Computed values

ωB97X-D3(BJ) gives the product complex of the gas-phase ligand exchange GaH2F + AlH3 → GaH3 + AlH2F (singlet) a relative entropy at 298 K and 1 bar (vs. separated reactants) of -141.0 J/(mol K), a length of the additional Ga-Al bond between the two reactants of 2.56 Å, a MBO(Ga–Al) for the additional bond between reactants 1 and 2 of 0.39, a length of the additional Ga-H bond between the two reactants of 1.74 Å, a MBO(Ga–H) for the additional bond between reactants 1 and 2 of 0.46 and a length of the additional H-Al bond between the two reactants of 1.74 Å.
rev-vdW-DF2 on r2SCAN+rVV10 geometries gives an isolated F atom on a free-standing pristine graphene sheet (remark: r2SCAN+rVV10 missed the one such barrier measured; bonds of the sheet break open; the atom probably desorbs more easily than it passes; partly strain, at r2SCAN+rVV10's lattice constant) a ΔE‡ for passage through the sheet (from the landing site) of 9.09 eV.
optB88-vdW//rev-vdW-DF2 gives the cleavage of one H atom from adsorbed CH3CHC to form CH2CHC* and H* on the Sc/Si termination of ScSi(010) (axes chosen so that c < a < b) (remark: the same calculation in rev-vdW-DF2 missed its lab check) an activation energy from the adsorbed reactant of 0.86 eV.
rev-vdW-DF2 gives the reaction of adsorbed N2H4 with adsorbed F to give adsorbed NH2NH and adsorbed HF on Rh(111) pre-covered with 9.9 F atoms per nm² (1.01 nm² surface supercell) (remark: this method missed its lab check on clean surfaces' barriers; an adsorbed state may be short-lived) an Ea,rev (from separately adsorbed products) of 0.77 eV.
r²SCAN predicts that an O atom (bonded to 3 In; 2.29 Å from the defect) at an O vacancy with one H 2.9 Å away (charge -1; as H on metal; the missing O was bonded to 3 In and 1 Zn; the metals nearest to the vacant site are In at 1.9 Å, In at 2.1 Å, Zn at 2.2 Å, In at 2.2 Å and In at 3.6 Å) in amorphous In-Ga-Zn oxide (In:Ga:Zn = 4:1:1) (remark: such values missed their lab check; a learned potential made the glass; it may ionize in a larger cell; metals trap two of the electrons, and in HSE06 such forms are almost never as stable as charge +1) has a ¹⁷O quadrupolar coupling constant C_Q of 3.69 MHz and an electric field gradient asymmetry parameter of 0.53.
harmonic transition-state theory on r2SCAN+rVV10//rev-vdW-DF2 gives the reaction ZrBr4* + AlCl2* → AlBrCl2* + ZrBr3* on Al-terminated D023-ZrAl3(110) (remark: the same calculation in rev-vdW-DF2 missed its lab check on barriers) a log10 of the forward rate coefficient in s⁻¹ per surface site at 200 °C, for unit coverages of the reactants of 5.2, a log10 of the forward rate coefficient in s⁻¹ per surface site at 300 °C, for unit coverages of the reactants of 6.5, a log10 of the forward rate coefficient in s⁻¹ per surface site at 400 °C, for unit coverages of the reactants of 7.4 and a lg(k_rev/s⁻¹) at 300 °C, site-normalised, unit coverages of 10.3.
HSE06 (partly with r2SCAN force constants) + T-matrix and Boltzmann transport predicts that Pb on Ga's site in wurtzite GaN (P63mc) (charge -1, no free-carrier scattering, 1e20 defects/cm³, averaged over directions) (remark: the same calculation in r2SCAN missed its lab check on dopants that give free carriers; the defect's scattering is probably a little low) has a suppression of the phonon thermal conductivity at 300 K of 68 % and an added lattice thermal resistivity Δ(1/κL) at 300 K of 8.9 m K/kW.
LAK on r2SCAN geometries gives an O atom (bonded to 3 Ga; 3.46 Å from the defect) at interstitial H (charge -1; as a hydroxyl; nearest metals Ga at 2.3 Å, Ga at 2.4 Å, In at 2.7 Å, In at 2.8 Å and In at 3.0 Å) in amorphous indium gallium zinc oxide with an atomic ratio of In:Ga:Zn = 2:3:1 (remark: such values missed their lab check; a learned potential made the glass; metals trap two of the electrons, and in HSE06 such forms are almost never as stable as charge +1; includes a lasting rearrangement of the glass) a ¹⁷O quadrupolar coupling constant C_Q of 5.24 MHz.